Simulation summary

[PBEsol] Al2GeO5 (No. 63): wavenumber of the lowest-lying optical phonon at the Brillouin zone centre (negative if imaginary) = 154.8 cm^-1, average high-frequency dielectric constant = 3.437, directionally averaged lattice thermal conductivity κ_L at 300 K = 10.39 W m-1 K-1, direction-averaged lattice contribution to the thermal conductivity at 300 K with every element isotopically pure = 10.46 W m-1 K-1, long-wavelength refractive index n_∞ averaged over polarisation directions = 1.854
[HSE06] AlGaNAs (No. 115), at the lattice parameters of GaAlNP: wavenumber of the lowest-lying optical phonon at the Brillouin zone centre (negative if imaginary) = 73.32 cm^-1
[PET-OMAD-S (machine-learned potential)] PbCa4Te5 (No. 139): wavenumber of the lowest-lying optical phonon at the Brillouin zone centre (negative if imaginary) = 26.21 cm^-1
[r2SCAN] BaSrZrS4 (P21/m), on the lattice of BaSrTiS4: wavenumber of the lowest-lying optical phonon at the Brillouin zone centre (negative if imaginary) = -64.43 cm^-1, average high-frequency dielectric constant = 4.856, long-wavelength refractive index n_∞ averaged over polarisation directions = 2.204
[PBEsol] NiRuCaSi2 (No. 119): wavenumber of the lowest-lying optical phonon at the Brillouin zone centre (negative if imaginary) = 194.2 cm^-1, phonon-limited basal-plane resistivity at 300 K = 14.95 micro-ohm cm, phonon contribution to the c-axis resistivity at 300 K = 11.20 micro-ohm cm, electron-phonon coupling constant λ = 0.220, electron mean free path at 300 K = 11.73 nm
[vdW-DF3-opt1] HfCs2Cl4Br2 (No. 12): wavenumber of the lowest-lying optical phonon at the Brillouin zone centre (negative if imaginary) = 41.01 cm^-1
[PBEsol] ordered Ta5Mo0.5W0.5 (No. 12), -1.5% (001) biaxial strain: wavenumber of the lowest-lying optical phonon at the Brillouin zone centre (negative if imaginary) = 78.12 cm^-1
[r2SCAN] CdZn3SSe2Te (No. 1), +1.6% axial strain along [001] at fixed cross-section: wavenumber of the lowest-lying optical phonon at the Brillouin zone centre (negative if imaginary) = 60.54 cm^-1, average high-frequency dielectric constant = 6.637, long-wavelength refractive index n_∞ averaged over polarisation directions = 2.576
[HISS+SOC] Ti3TaIn2 (P4/mmm), at 10 GPa: wavenumber of the lowest-lying optical phonon at the Brillouin zone centre (negative if imaginary) = 110.7 cm^-1
[HSE06+D3] Sn3S2Se4 (No. 164), +4.5% (0001) biaxial strain: wavenumber of the lowest-lying optical phonon at the Brillouin zone centre (negative if imaginary) = 13.14 cm^-1
[PET-OMat-S (machine-learned potential)] Ti4W (I4/m): wavenumber of the lowest-lying optical phonon at the Brillouin zone centre (negative if imaginary) = 99.43 cm^-1
[PBEsol] chalcopyrite copper aluminium diselenide (No. 122), +2% biaxial strain in (100), no Poisson relaxation: wavenumber of the lowest-lying optical phonon at the Brillouin zone centre (negative if imaginary) = 65.09 cm^-1
[SevenNet-0 (machine-learned potential)] In2ZnO2Se2 (No. 5): wavenumber of the lowest-lying optical phonon at the Brillouin zone centre (negative if imaginary) = 49.17 cm^-1
[PET-OMat-S (machine-learned potential)] SnIrCa (No. 129), -1.5% (001) biaxial strain: wavenumber of the lowest-lying optical phonon at the Brillouin zone centre (negative if imaginary) = 81.46 cm^-1
[rVV10] Pt3Se4Te2 (P3m1), -0.8% uniaxial strain along [11-20]: wavenumber of the lowest-lying optical phonon at the Brillouin zone centre (negative if imaginary) = 28.47 cm^-1
[r2SCAN] TlK2RbBr4 (No. 10), at the lattice parameters of RbK2TlCl4: wavenumber of the lowest-lying optical phonon at the Brillouin zone centre (negative if imaginary) = 19.68 cm^-1, average high-frequency dielectric constant = 3.077, long-wavelength refractive index n_∞ averaged over polarisation directions = 1.754